cubic RhAl (Pm-3m), Mg randomly substituted for Al, concentration 12% on the aluminum sublattice, 6.1 per 100 sites overall, frozen ions, orientationally averaged / PBEsol + Kubo-Greenwood (remark: over 15% unsure, as the sampled cells differ; the extrapolation to zero broadening is over 20% unsure; the cells have too few levels near the Fermi level for a sure extrapolation; may be somewhat high, as the method gives the perfect crystal a resistivity too) / residual resistivity ρ0: 4.6 uOhm cm / residual electrical resistivity normalized by defect concentration: 0.75 μΩ cm per % of sites